With PET-MAD-S 1.6 (machine-learned potential), we obtain for Pd₆Cu₆In₂Sn [C2/m, No. 12] a B0 of 123 GPa.
With PET-OMat-S (machine-learned potential), we obtain for Co₄NiAl₃ [R3m, No. 160] a B0 of 144 GPa.
With DFT-PBEsol, we obtain for calcium aluminum silicon nitride [P2₁, No. 4] a B0 of 175 GPa.
Calculations on SrPbAl2O6 [Fm-3m] with DFT-r2SCAN yield a B0 of 164 GPa.
Calculations on dipalladium silicide [P4/nmm, No. 129] with SevenNet-l3i5 (machine-learned potential) yield a B0 of 179 GPa.
With DFT-r2SCAN, we obtain for Zr₃Ti₃CoSe₂ [P6̄2m, No. 189] a B0 of 140 GPa.
With PET-OMat-S (machine-learned potential), we obtain for PtPdV₆SiGe₃ [Pm, No. 6] a B0 of 166 GPa.
With DFT-PBEsol, we obtain for LuHOS [P21/m] a B0 of 79 GPa.
With MACE-MPA-0 (machine-learned potential), we obtain for ordered Ba₀.₅Ca₀.₅Au [P4/mmm, No. 123] a B0 of 35 GPa.
With DFT-PBEsol, we obtain for TaTiW2Mo2 [I4/mmm] a B0 of 254 GPa.
With MACE-MPA-0 (machine-learned potential), we obtain for ordered BaSn₀.₅Si₀.₅S₃ [C2, No. 5] a B0 of 27 GPa.
Calculations on RuIr₃Si₂ [Pmc2₁, No. 26] with DFT-PBEsol yield a B0 of 303 GPa.
Calculations on CoPd₂PtSe₆ [R3̄, No. 148] with DFT-HSE06 yield a B0 of 69 GPa.
Calculations on Cr2MoCo5 [Cmmm] with PET-OMat-S (machine-learned potential) yield a B0 of 218 GPa.
Calculations on VCr₂Mn [I4/mmm, No. 139] with DFT-PBEsol yield a B0 of 271 GPa.
Calculations on SrCa₅O₆ [C2/m, No. 12] with DFT-PBEsol yield a B0 of 111 GPa.
Calculations on Ag₇Cu [Cmmm, No. 65] with PET-OMat-S (machine-learned potential) yield a B0 of 90 GPa.
Calculations on YTi₂Rh₂ [I4/mmm, No. 139] with DFT-PBEsol yield a B0 of 137 GPa.
With PET-OMat-S (machine-learned potential), we obtain for Ni₃Ge₄ [C2/m, No. 12] a B0 of 125 GPa.
Calculations on Ti₂Pt₆Cu₃Ag [Cm, No. 8] with EAM (force field) (remark: doubtful: it relaxed to a cell whose proportions differ from the given one's by over 8%) yield a B0 of 208 GPa.
Calculations on Mg3ZnCd2Se3Te3 [Cm] with PET-MAD-S 1.6 (machine-learned potential) yield a B0 of 44 GPa.
Calculations on Zr₃In₄ [P4/mbm, No. 127] with PET-MAD-S 1.6 (machine-learned potential) yield a B0 of 82 GPa.
Calculations on PdFe2Cu2Ni2 [P-1] with MACE-MPA-0 (machine-learned potential) yield a B0 of 160 GPa.
Calculations on BaZn₂AsSb [P4/nmm, No. 129] with PET-OMAD-S (machine-learned potential) yield a B0 of 54 GPa.